1. rutile (titania), Ag dopant on a Ti site, spin state with total moment 0 μB for defect charge -1 and 1 μB for defect charge -2, metastable form of the defect at charge -2: DD-r²SCAN (remark: the spin is unsure; a lower electronic state was found; depends on the cell's size; such values missed their lab check) vertical optical emission energy, conduction band to defect, charge -1 before capture 1.21 eV, optical ionization energy (vertical) for electron detrapping from charge -2 3.24 eV
2. an isolated pair of neutral La and Os atoms, lowest electronic state found, relative to the separate atoms: scalar-relativistic Hartree-Fock (remark: not checked against measurements) E$_{int}$ at R = 0.4 Å 8957.9 eV, E$_{int}$ at R = 0.45 Å 6233.5 eV, E$_{int}$ at R = 0.5 Å 4491.5 eV, E$_{int}$ at R = 0.6 Å 2480.7 eV, E$_{int}$ at R = 0.7 Å 1427.3 eV, E$_{int}$ at R = 0.8 Å 852.3 eV
3. Mo(110) (clean surface), C atom (in C6H18HfN3; bonded to 3 H and N; C-N 1.47 Å; one of 5 alike) of the adsorbed product of the step Hf(NMe2)4 → Hf(NMe2)3* + NMe2*, 0.89 nm⁻² coverage: r²SCAN ΔSCF on r²SCAN+rVV10 geometries (remark: its lab check passed, but had no case like this; the product may have lower forms) C 1s core-level binding energy relative to E$_{F}$ (calibrated against one experimental peak) 285.64 eV
4. the transition state in the aqueous cleavage of the Ge-Ge bond of GeH2(GeH3)-GeH3 (a cluster model of germanium) by HF with HCl, 3 further explicit waters, etchant at 1 mol/L, its parts already together, direct path with no adduct; at this point: Ge-F forms, Ge-Ge breaks and 2 H transfers: B3LYP-D4/C-PCM Ge(central)–Ge(leaving) bond length 2.855 Å, imag. freq. (abs. value) 526 cm^-1, r(Ge–F, forming) 2.032 Å, forming bond–leaving group bond angle 168 deg
5. Al1 N2 Ti1 (I4$_{1}$/amd), H hopping between interstitial positions: PBEsol on rescaled r²SCAN geometries (remark: not checked against measurements) migration barrier for 3D diffusion without ZPE correction 0.34 eV, energy barrier to diffusion in 3D with zero-point vibrational energy from r2SCAN 0.25 eV
6. wurtzite AlN(0001) slab between two NiAl(110) contacts held at equal potential, ferroelectric: 8 cation layers, single domain, electrodes: CsCl-type NiAl strained to the ferroelectric, interfaces: abrupt: LDA on r²SCAN+rVV10 geometries (remark: the same calculation in r2SCAN+rVV10 missed its lab check; the electrode is strained by up to 6.0%; includes any change in the interface's bonding) electron barrier with polarization pointing away from the electrode minus that with it pointing toward the electrode -0.39 eV
7. gas-phase dissociative electron attachment e⁻ + ZrCl3(OtBu) → ZrCl2(OtBu) + Cl⁻: ωB97M-V//ωB97X-D3(BJ) (remark: not checked against measurements) thermochemical threshold E$_{th}$(0 K) 1.42 eV
8. amorphous Si3N4 with 4.3 NH2 and 4.3 NH per nm², inhibitor layer of 1,2-ethanedithiol (bound by ethanedithiol + NH2* → C2H5S2* + NH3), 1.16 nm² cell: optB88-vdW//r²SCAN+rVV10 (remark: r2SCAN+rVV10 missed its lab check on layers' densities and losses; one patch of a glass that a learned potential made; the slab has a lower form; this layer may not form) saturation uptake per unit area, until sites run out or further molecules gain over 0.6 eV less than the first 3.4 molecules per nm²
9. borosilicate glass with four B to 15 Si (modelled as Si30B8O72), reaction B-O + HF → B-F + H-O of one molecule with one B-O bond, at one 1.37 Å bond picked for a low transition state, with the attacked B bonded to 3 O, and the leaving O to 1 B and 1 Si at an angle of 125° to the bond, before the molecule comes: r²SCAN+rVV10 (remark: the glass is a bond-switching model) net charge on the attacked B by Bader partitioning 2.42 e, partial charge (Bader) on the leaving O -1.63 e
10. rhodium metal (Fm-3m), one-dimensional strain normal to (100), laterally clamped: RPBE true tensile stress σ at ε = 1.2% 4.46 GPa, true tensile stress σ at ε = 3% 10.5 GPa, true tensile stress σ at ε = 6% 18.9 GPa, true tensile stress σ at ε = 9% 25.4 GPa
11. gas-phase reaction SiCl3OCH(CH2N(CH3)2)(CH3) → SiCl3OCH(CH2NCH3)(CH3) + CH3: a collision-limit estimate on PBE0-D3(BJ) with Lindemann falloff (remark: not checked against measurements) log10 of the upper-bound rate coefficient in s⁻¹ (300 °C, 100 Pa N$_{2}$ buffer gas) -8.5
12. TiN (100), bare, reaction MoOF4 → MoOF3* + F* at a full inhibitor layer of acetic acid (bound by AcOH → C2H3O2* + ½ H2; 5.6 per nm²), lateral cell area: 1.78 nm²: optB88-vdW//r²SCAN+rVV10 (remark: not checked against measurements; from a constrained structure, not a true saddle; its electronic state is in doubt; the adsorbed precursor is ionized, so this holds only at about one per cell; the inhibitors move aside, over an unknown barrier) reaction barrier from the adsorbed state 1.08 eV
13. gas-phase reaction W(NtBu)2(NMe2)2 + H2 → W(NtBu)2H(NMe2) + HNMe2: PBE0-D3(BJ) (remark: not checked against measurements) enthalpy change of the reaction at 298 K 53.6 kJ/mol, molar reaction entropy Δ_rS_m at 298 K and 1 bar 53 J/(mol K)
14. gaseous Te(NEtMe), name: (ethylmethylamido)tellurium: ωB97M-V//ωB97X-D3(BJ) (remark: not checked against measurements) adiabatic electron affinity (AEA) 1.64 eV
15. Al3Y (P63/mmc), interstitial Y: RPBE + transition-state theory with r²SCAN vibrations (remark: the same calculation in r2SCAN missed its lab check on diffusion in compounds; a lower path may exist) lg D of the defect itself, ⊥ c, 300 °C, D in cm² s⁻¹ -15.4
16. Bi5 K6 Zn1 (Pmmn), r2SCAN-relaxed structure, a < c < b: HSE06 + Boltzmann transport with a constant relaxation time (remark: the same calculation in r2SCAN missed its lab check on Hall coefficients for a constant mean free path; without dispersion, so weakly bound layers or chains may lie too far apart; its Fermi surface is small, so slight doping could change this greatly; the mean Hall coefficient's sign depends on the scattering that is assumed; so anisotropic that a polycrystal's value can lie far from the mean; numerically unsure, as it hardly conducts in one direction) ordinary R$_{H}$ (B ∥ a, B → 0, 295 K) -674 ×10⁻¹⁰ m³/C, low-field Hall coefficient R$_{0}$ for H ∥ b at T = 295 K -37.1 ×10⁻¹⁰ m³/C, ordinary part of the weak-field Hall coefficient at 295 K for H//c (R$_{H}$ < 0 if electron-like) -9.21 ×10⁻¹⁰ m³/C, orientationally averaged weak-field ordinary Hall coefficient at 295 K -240 ×10⁻¹⁰ m³/C
17. hydrogen interstitial (H_i) in a-In-Ga-Zn-O with In:Ga:Zn = 2:2:1, N = 168 atoms, sample 6, E$_{F}$ − E$_{CBM}$ = 0, with respect to ½H$_{2}$: HSE06 (relaxed in HSE06) (remark: a learned potential made the glass; not checked against measurements) defect formation energy at the lowest-energy site, q = +1 -1.07 eV, ΔE$_{f}$(q = -1) at the lowest-energy site, with q = -1 limited to the hydride 0.45 eV
18. reaction OsH$_{2}$(g) → OsH(g) + H(g): r²SCAN-D4//ωB97X-D3(BJ) (remark: not checked against measurements) bond strength (BDE, 0 K) 3.02 eV
19. Si(111), with one H on each top Si atom, etch step (*Si)GeH(OH)2 → *SiH + Ge(OH)2(g) (Ge(OH)2 leaving), 1.15 nm² cell: r²SCAN+rVV10 (remark: this method missed its lab check on desorption) reaction energy to the separated products 0.75 eV, reaction energy of the product desorption step 0.19 eV
20. an isolated pair of neutral Y and Tl atoms, lowest electronic state found: scalar-relativistic r²SCAN energy of the second-lowest electron configuration found relative to the lowest at r = 0.35 Å 0.34 eV, energy of the second-lowest electron configuration found relative to the lowest at r = 0.4 Å 0.65 eV, energy of the second-lowest electron configuration found relative to the lowest at r = 0.45 Å 0.90 eV, energy of the second-lowest electron configuration found relative to the lowest at r = 0.5 Å 0.24 eV, energy of the second-lowest electron configuration found relative to the lowest at r = 0.6 Å 0.44 eV, energy of the second-lowest electron configuration found relative to the lowest at r = 0.8 Å 0.36 eV
21. gas-phase dissociation Ti(NMe2)2(OH)⁻ → Ti(NMe2)(OH) + NMe2⁻: ωB97M-V//ωB97X-D3(BJ) (remark: not checked against measurements; a ground state's spin is unsure; spin-contaminated) dissociation energy D_0 3.06 eV
22. Al7 Ga1 N8 (Cm), interstitial Ta atom, chemically ordered alloy: r²SCAN with HSE06 band edges (remark: a lower state may be missing; a further charge may be stable) maximum stable charge state, q$_{max}$ 5 e, minimum stable charge q$_{min}$ -1 e
23. wurtzite AlN with Ca on 8.33% of the cation sites and Zr on 8.33% of the cation sites, (0001) film at -3% biaxial strain, one quasi-random Al40Ca4Zr4N48 cell: PBEsol (remark: the same calculation in r2SCAN+rVV10 missed its lab check) ε$_{xx}$^∞ (x ⊥ c) 5.10, high-frequency dielectric constant parallel to the c axis 5.38
24. bare Ru(0001) slab, reaction Ru(EtCp)2 → C14H17Ru* + H* (by C-H scission; Ru(EtCp)2 = bis(ethylcyclopentadienyl)ruthenium) at a full inhibitor layer of HCOOH (bound by HCOOH → CHO2* + ½ H2; 7.6 per nm²), surface cell area 1.57 nm², p = 10 Pa: transition-state theory on optB88-vdW//r²SCAN+rVV10 (remark: not checked against measurements; from a constrained structure, not a true saddle; with estimated vibrations) activation energy of the reaction from the adsorbed state, from the local Arrhenius slope at 250 °C 3.29 eV, log10(k/s⁻¹) from the adsorbed state at 250 °C -18.8, log10 of the reactive sticking probability at 250 °C -28.1